Crystal  System  Method  Result
As_Si in RhSi(011) (MnP type, Si termination, depth 1.4 Å)  lattice parameters b < a < c  rev-vdW-DF2  As height above the topmost atoms of the clean surface -1.35 Å; Δr(As) relative to the lattice site 0.12 Å; distance from the arsenic atom to its nearest rhodium neighbor 2.44 Å; distance from the arsenic atom to its nearest silicon neighbor 2.59 Å; Bader effective charge of As 0.06 e; Δr_max (host atoms) 0.20 Å
substitutional As at the Al site 2.1 Å below the Al/Co-terminated CoAl(110) surface  -  rev-vdW-DF2  As height above the topmost atoms of the clean surface -2.11 Å; Δr(As) relative to the lattice site 0.01 Å; distance from the arsenic atom to its nearest cobalt neighbor 2.31 Å; Bader effective charge of As -0.24 e; Δr_max (host atoms) 0.14 Å